DFT results

At the r²SCAN+rVV10 level, a ZnPS₃/BiTeCl heterobilayer shows a binding energy of 10.9 meV/Å², a spacing of 3.38 Å and an interface dipole of 0.0239 eV.
According to r²SCAN+rVV10, a PtO₂/PdS₂ heterobilayer has a binding energy of 16.9 meV/Å², a spacing of 2.84 Å and an interface dipole of 0.245 eV.
At the r²SCAN+rVV10 level, MoTeS on PdS2 shows a binding energy of 16.9 meV/Å², a spacing of 3.20 Å and an interface dipole of 0.123 eV.
According to r²SCAN+rVV10, a SnSe₂/GeS heterobilayer has a binding energy of 16.1 meV/Å², a spacing of 3.29 Å and an interface dipole of 0.126 eV.
At the r²SCAN+rVV10 level, MgAl2S4 on PtO2 shows a binding energy of 14.9 meV/Å², a spacing of 3.08 Å and an interface dipole of -0.0988 eV.
According to r²SCAN+rVV10, ZrSSe on WSi2N4 has a binding energy of 16.7 meV/Å², a spacing of 3.38 Å and an interface dipole of 0.140 eV.
At the r²SCAN+rVV10 level, a WTeS/PtTe₂ heterobilayer shows a binding energy of 16.3 meV/Å², a spacing of 3.52 Å and an interface dipole of 0.137 eV.
According to r²SCAN+rVV10, a MoₓW₁₋ₓS₂ (x = 0.25)/MoS₂ heterobilayer has a binding energy of 17.8 meV/Å², a spacing of 3.41 Å and an interface dipole of -0.00472 eV.
According to r²SCAN+rVV10, a PtSeS/MoₓW₁₋ₓTe₂ (x = 0.25) heterobilayer has a binding energy of 16.1 meV/Å², a spacing of 3.58 Å and an interface dipole of 0.227 eV.
At the r²SCAN+rVV10 level, a SiH/HfNCl heterobilayer shows a binding energy of 8.34 meV/Å², a spacing of 2.66 Å and an interface dipole of 0.0372 eV.
According to r²SCAN+rVV10, a WSSe/WSeS heterobilayer has a binding energy of 17.8 meV/Å², a spacing of 3.51 Å and an interface dipole of -0.0506 eV.
At the r²SCAN+rVV10 level, PtS2 on SnS shows a binding energy of 19.8 meV/Å², a spacing of 3.19 Å and an interface dipole of 0.398 eV.